Simulation summary

[PBE0-D3(BJ)//ωB97X-D3(BJ)] gaseous ReO2(OMe), name: methoxodioxorhenium (remark: not checked against measurements): ionisation energy (vertical) = 9.15 eV, adiabatic IP = 8.94 eV, vertical electron affinity = 1.04 eV, AEA = 1.64 eV, first VDE of the corresponding monoanion = 2.28 eV
[PBE0-D3(BJ)//ωB97X-D3(BJ)] gaseous allyl, name: allyl radical (remark: not checked against measurements): ionisation energy (vertical) = 8.17 eV, vertical electron affinity = 0.26 eV, first VDE of the corresponding monoanion = 0.39 eV